* lithium aluminide (space group Fd3̄m, #227), randomly distributed Li vacancies, c = 6.2/100 per lattice site, or 12% relative to Li sites only, static ions, directional average: LDA + Kubo-Greenwood on PBEsol geometries (remark: not checked against measurements; over 15% unsure, as the sampled cells differ; the extrapolation to zero broadening is over 20% unsure; the cells have too few levels near the Fermi level for a sure extrapolation; unreliable and perhaps mostly an artifact, as the method gives even the perfect crystal a sizable resistivity) electrical resistivity in the T → 0 limit 11.8 μΩ cm, residual resistivity per unit defect concentration 1.9 μΩ cm per % of sites
* amorphous Al2O3 with 7.2 OH per nm², reaction C2H5S* + H* → EtSH at a full inhibitor layer of ethanethiol (bound by EtSH + OH* → C2H5S* + H2O; 4.5 per nm²), 1.11 nm² cell: transition-state theory on HSE06-D3(BJ)//r2SCAN+rVV10 (remark: r2SCAN+rVV10 missed its lab check on layers' densities and losses; an unconfirmed saddle; one patch of a glass that a learned potential made; the slab has a lower form; with estimated vibrations) log10(net TOF / s⁻¹) at 150 °C, without competing reactions -3.7, log10(net TOF / s⁻¹) at 250 °C, without competing reactions 0.3, log10(net TOF / s⁻¹) at 350 °C, without competing reactions 3.0, log10(net TOF / s⁻¹) at 450 °C, without competing reactions 4.9
* gas-phase reaction Ge(OEt)4 + H2O → Ge(OH)(OEt)3 + EtOH: transition-state theory on ωB97M(2)//PBE0-D3(BJ) (remark: not checked against measurements; the barrier from the reactants' complex may be much higher) log10 of the effective first-order rate constant in s⁻¹ for 100 Pa of coreactant at 200 °C -4.6, log10 of the effective first-order rate constant in s⁻¹ for 100 Pa of coreactant at 300 °C -3.5, log10 of the effective first-order rate constant in s⁻¹ for 100 Pa of coreactant at 400 °C -2.7
* gaseous GeOF2, name: difluorooxogermanium: binary-encounter-Bethe (BEB) theory on Hartree-Fock orbitals with an ωB97M-V threshold (remark: not checked against measurements) total electron ionization cross section at 12 eV 0.00817 Å², total electron ionization cross section at 15 eV 0.263 Å², total electron ionization cross section at 20 eV 0.992 Å², total electron ionization cross section at 30 eV 2.77 Å², total electron ionization cross section at 50 eV 4.66 Å², total electron ionization cross section at 70 eV 5.43 Å²